Calculated properties

Crystal	System	Theory	Remark	Result
GeSe (amorphous)	reaction Ge-Se + HF → Ge-F + H-Se of one molecule with one Ge-Se bond, at a representative 2.4 Å Ge–Se bond, attacked Ge coordinated by 4 Se, leaving Se by 2 Ge, Ge–Se–Ge angle 98°, before adsorption of the molecule	r²SCAN+rVV10	a learned potential made the glass	QTAIM charge of the attacked Ge center 0.94 e; partial charge (Bader) on the leaving Se -0.54 e
amorphous GeO2	reaction Ge-O + HBr → Ge-Br + H-O of one molecule with one Ge-O bond, at one 1.74 Å bond picked for a low product, with the attacked Ge bonded to 4 O, and the leaving O to 2 Ge at an angle of 136° to the bond, in the product	r²SCAN+rVV10	a learned potential made the glass; the attacked bond doesn't fully break	QTAIM charge of the attacked Ge center 2.32 e; partial charge (Bader) on the leaving O -1.29 e; Bader effective charge of the Br atom originating from the molecule -0.42 e; Bader charge q(H) of the transferred atom 0.68 e